alpha-quartz silicon(IV) oxide (space group P3221), Pt interstitial (Pt_i), charge -1, spin 1/2, about C1 symmetry, nucleus: O with 2 Si at 1.62 to 1.63 Å and 1 Pt at 2.34 Å, 2.34 Å from the atom with the most spin by DD-PBE0 on HSE06 geometries (remark: this charge is never the stable one) => ¹⁷O A_iso -24.7 MHz, oxygen-17 anisotropic hyperfine constant b, defined by A∥ = a + 2b -3.24 MHz, eQV_zz/h at the ¹⁷O nucleus -5.49 MHz, N↑ − N↓ in the atom's Voronoi cell 0.028 electrons
m-hafnium(IV) oxide, vacancy-vacancy pair (V_O–V_Hf), charge -1, spin 1/2, on the O site with 3 Hf at a mean 2.08 Å, about C1 symmetry, nucleus: O with 3 Hf at 2.05 to 2.15 Å, 2.59 Å from the atom with the most spin by PBEsol on HSE06 geometries (remark: this charge is never the stable one) => ¹⁷O A_iso -8.30 MHz, oxygen-17 anisotropic hyperfine constant b, defined by A∥ = a + 2b -10.9 MHz, eQV_zz/h at the ¹⁷O nucleus 0.99 MHz, N↑ − N↓ in the atom's Voronoi cell 0.067 electrons